DFT results

We ran DFT-LDA on orthorhombic TaNb₃N₄ (Pmm2, #25) (remark: doubtful) and found that its modulus of rigidity (Hill average) is 251.5 GPa, its Hill Young's modulus EH is 611.8 GPa and its Poisson's ratio (Hill) is 0.216.
We ran EAM (force field) on monoclinic Fe₃Co₂Ni₃ (Pm, #6) and found that its modulus of rigidity (Hill average) is 52.08 GPa, its Hill Young's modulus EH is 140.0 GPa, its largest normal-mode wavenumber at the simulation cell's Brillouin-zone center is 299.7 cm^-1 and its mixing energy relative to Fe₃Co₅ and Fe₃Ni₅ in the Amm2 structure is 1.164 meV atom⁻¹.
When orthorhombic La₂HfTiO₇ (Imma, #74) is calculated with MACE-MPA-0 (machine-learned potential), the modulus of rigidity (Hill average) is 85.38 GPa, the Hill Young's modulus EH is 220.9 GPa, the largest normal-mode wavenumber at the simulation cell's Brillouin-zone center is 709.5 cm^-1, the mixing energy relative to La₂Hf₂O₇ and La₂Ti₂O₇ in the Fd-3m structure is 0.982 meV atom⁻¹, the Poisson's ratio (Hill) is 0.294 and the longitudinal sound speed in the polycrystalline material is 6.565 km/s.
We ran Stillinger-Weber (force field) on Cd4Te3Se (P-43m) and found that its modulus of rigidity (Hill average) is 22.01 GPa, its Hill Young's modulus EH is 56.79 GPa, its mixing energy relative to CdTe and CdSe in the F-43m structure is 10.13 meV atom⁻¹, its Poisson's ratio (Hill) is 0.290, its longitudinal sound speed in the polycrystalline material is 3.566 km/s and its aggregate shear-wave velocity VS is 1.939 km/s.
When monoclinic BiSb₃Te₆ (Pm, #6) is calculated with PET-OMat-S+D3(BJ) (machine-learned potential), the modulus of rigidity (Hill average) is 15.90 GPa, the Hill Young's modulus EH is 40.52 GPa, the largest normal-mode wavenumber at the simulation cell's Brillouin-zone center is 158.6 cm^-1, the Poisson's ratio (Hill) is 0.275, the longitudinal sound speed in the polycrystalline material is 2.732 km/s and the aggregate shear-wave velocity VS is 1.523 km/s. When Bi0.5Sb1.5Te3 (alloy, R-3m) is measured, the shear modulus is 21.1 GPa (initial sample before powdering, 4 mass% excess Te, ultrasonic), the Young's modulus is 40.1 GPa (polycrystal, mechanically alloyed, spark plasma sintered, nanoindentation) and the Poisson's ratio is 0.292 (initial sample before powdering, 4 mass% excess Te, ultrasonic).
We ran PET-MAD-S 1.6 (machine-learned potential) on monoclinic Al₄N₃F₃ (C2, #5) and found that its modulus of rigidity (Hill average) is 84.95 GPa, its Hill Young's modulus EH is 209.0 GPa, its Poisson's ratio (Hill) is 0.230, its longitudinal sound speed in the polycrystalline material is 8.273 km/s, its aggregate shear-wave velocity VS is 4.899 km/s and its Debye temperature from elastic wave velocities is 757.3 K.
When monoclinic BiSb₃Se₂Te₄ (Pm, #6) is calculated with MACE-MPA-0+D3(BJ) (machine-learned potential), the modulus of rigidity (Hill average) is 17.81 GPa, the Hill Young's modulus EH is 45.44 GPa and the Poisson's ratio (Hill) is 0.276.
We ran PET-OMAD-S (machine-learned potential) on cubic Li₄AlGa₃C₄ (P-43m, #215) and found that its modulus of rigidity (Hill average) is 120.2 GPa, its Hill Young's modulus EH is 275.9 GPa, its largest normal-mode wavenumber at the simulation cell's Brillouin-zone center is 616.2 cm^-1, its mixing energy relative to LiGaC and LiAlC in the F-43m structure is 0.209 meV atom⁻¹, its Poisson's ratio (Hill) is 0.148 and its longitudinal sound speed in the polycrystalline material is 8.196 km/s.
When rhombohedral Au₃Y₃Se₄S₂ (R3, #146) is calculated with GGA-PBE (remark: doubtful), the modulus of rigidity (Hill average) is 12.09 GPa, the Hill Young's modulus EH is 33.02 GPa, the Poisson's ratio (Hill) is 0.365, the longitudinal sound speed in the polycrystalline material is 2.980 km/s, the aggregate shear-wave velocity VS is 1.372 km/s and the Debye temperature from elastic wave velocities is 154.1 K.
When tetragonal Sr₂TeSe (P4/mmm, #123) is calculated with PET-OMAD-S (machine-learned potential), the modulus of rigidity (Hill average) is 22.92 GPa, the Hill Young's modulus EH is 56.69 GPa, the mixing energy relative to SrTe and SrSe in the Fm-3m structure is 37.87 meV atom⁻¹, the Poisson's ratio (Hill) is 0.236, the longitudinal sound speed in the polycrystalline material is 3.723 km/s and the aggregate shear-wave velocity VS is 2.187 km/s.
We ran PET-OMAD-S (machine-learned potential) on cubic Ge₅C₃ (P-43m, #215) and found that its modulus of rigidity (Hill average) is 87.14 GPa, its Hill Young's modulus EH is 214.3 GPa, its largest normal-mode wavenumber at the simulation cell's Brillouin-zone center is 621.8 cm^-1, its ΔE_mix vs. Fd-3m C and Fd-3m Ge is 565.0 meV atom⁻¹, its Poisson's ratio (Hill) is 0.230 and its empirically estimated Vickers hardness is 13.16 GPa.